First-principles data

Q: What does HSE give for a neutral W vacancy in WMo2Ru5 in Fmm2 (32-atom cell, from the pure elements) (remark: doubtful: it includes the strain energy of another functional's geometry)?
A: The formation energy is 3.80 eV.

Task: estimate the GGA-PBEsol result for a v_Ca^× center (14-fold site) in calcium indium silicide Ca5InSi2 in #69 (32-atom supercell, elemental reference states).
Answer: formation energy 1.98 eV

Q: What does MACE-MPA-0 (machine-learned potential) give for a v_Se^× center in Bi4SeS2 in #166 (28-atom supercell, elemental reference states) (remark: doubtful: it includes the strain energy of another functional's geometry)?
A: The formation energy is 2.06 eV.

Task: estimate the HSE result for an Al_Ni^× center in intermetallic NiAl12 in #204 (52-atom host supercell, Ni-rich regime) (remark: doubtful: it includes the strain energy of another functional's geometry).
Answer: formation energy 1.77 eV

Q: What does r²SCAN give for a Sc_Ga^× center (site 1 of 4) in scandium gallium aluminum nitride ScGa4AlN6 in #156 (36-atom supercell, elemental reference states)?
A: The formation energy is -2.15 eV.

Task: estimate the GGA-PBEsol result for a v_Ti^× center (site 2 of 2) in titanium tantalum niobium carbide Ti4TaNb3C8 in #12 (48-atom supercell, elemental reference states).
Answer: formation energy 6.91 eV

Q: What does PBEsol+D3(BJ) give for a F_i^× center in lanthanum selenide LaSe2 in #12 (24-atom host supercell, Se-rich regime) (remark: doubtful: it includes the strain energy of another functional's geometry)?
A: The formation energy is -2.59 eV.

Q: What does WC give for a v_O^× center (next to 2 Al, 1 Cu and 1 In) in copper indium aluminum oxide Cu2InAlO4 in #51 (32-atom supercell, elemental reference states) (remark: doubtful: it includes the strain energy of another functional's geometry)?
A: The formation energy is 3.89 eV.

Task: estimate the r²SCAN result for a neutral S vacancy (site 2 of 5) in Pb7S5SeTe in Cm (42-atom cell, from the pure elements).
Answer: formation energy 2.42 eV

Q: What does HSE give for a neutral Se interstitial in Ba3MgY3Se8 in R-3m (30-atom cell, from the pure elements) (remark: doubtful: it includes the strain energy of another functional's geometry)?
A: The formation energy is 0.52 eV.

Task: estimate the MACE-MPA-0 (machine-learned potential) result for a neutral Sb interstitial in LaYAsSb in R3m (28-atom cell, from the pure elements).
Answer: formation energy 2.04 eV

Task: estimate the PET-MAD-S 1.6 (machine-learned potential) result for a neutral Li-on-Re antisite in LiReO3 in R3c (40-atom cell, from the pure elements).
Answer: formation energy -2.08 eV